When ordered Ta0.5Nb0.5O2 [P21/c] is calculated with GGA-PBEsol, the volume is 11.7 A^3/atom.